DFT results

CoPtPd2 [Pmmm] by r2SCAN meta-GGA => lowest zone-center optical phonon frequency (negative if imaginary) 71.97 cm⁻¹
cubic Laves phase Mo<sub>2</sub>Zr by DFT (PBEsol) => lowest zone-center optical phonon frequency (negative if imaginary) 170.4 cm⁻¹
orthorhombic ordered GeS<sub>0.25</sub>Se<sub>0.75</sub> [Cmmm, No. 65] by PET-OMat-S (machine-learned potential) => lowest zone-center optical phonon frequency (negative if imaginary) -119.8 cm⁻¹
monoclinic Fe<sub>8</sub>NiPt<sub>3</sub> [P2/m, No. 10] by DFT (PBEsol) => lowest zone-center optical phonon frequency (negative if imaginary) 72.29 cm⁻¹